Simulation summary

| crystal | symmetry | functional | result |
|---|---|---|---|
| Sc₂InAl₂ | Cmmm, orthorhombic | r2SCAN meta-GGA | mean interband ε″ (800–2500 nm) 26 |
| RuHBrCl₆ | C2, monoclinic | r²SCAN+rVV10 | m*h,∥c 2.8 m₀; hole effective mass perpendicular to the bc plane 40 m₀; mh* (∥ b) 42 m₀ |
| Y₂Au₃Zn₄Al | P4̄m2, tetragonal | r2SCAN meta-GGA | ρλ figure of merit along the worst transport axis 19.5 ×10⁻¹⁶ Ω m² |
| Zn₂₈In | I4̄3m, cubic | r2SCAN meta-GGA | density of states at the Fermi energy 0.26 per eV per atom |